When the etch step (*O)3Si(OH) + HCl(g) + H2O(g) → (*O)3SiCl + H2O(g) + H2O(g) (HCl replacing OH, with H2O as the proton's relay) on amorphous SiO2 with 4.1 OH per nm² (at a site where one Si atom starts bonded to O at 1.59, O at 1.61, O at 1.64, O at 1.65 Å, 1.45 nm² cell) is calculated with r²SCAN+rVV10 (remark: not checked against measurements; a proton is already shared or passed in the adsorbed state; one patch of a glass that a learned potential made; one site of one small amorphous model; the surface is metastable, as it has a lower form), the total binding energy of the two co-adsorbed molecules before reaction (negative if bound) is -1.20 eV.